- Al2InGaPSb3 (Amm2): r²SCAN volume 28.3 Å³ per atom
- V2MnFeRu4 (I4/mmm, no. 139): r2SCAN+rVV10 density of states within about 0.2 eV of the Fermi level 0.649 states/eV per atom, spin polarisation near the Fermi level 8.53 %, largest spin moment on one atom 3.517 μB
- ordered GaTe0.5S0.5 (P63mc, no. 186), +2.4% biaxial strain in the (0001) plane, other dimensions held: HSE06+D3 mean distance to the nearest neighbour 2.494 Å, shortest distance from Te to its first shell of neighbours 2.624 Å, longest distance from Te to its first shell of neighbours 2.624 Å
- Ga7P5As2 (R3m): r2SCAN+rVV10 (remark: doubtful: it includes the strain energy of another functional's geometry) formation energy -0.48 eV per atom